Simulation summary

## gallium nitride, Si at the Ga position paired with a Ga monovacancy, charge state -2, C1 symmetry
RPBE at r2SCAN's lattice results
remark: the defect has a further local mode, which wasn't calculated
smallest bond length r(Si–N) at the defect centre: 1.694 Å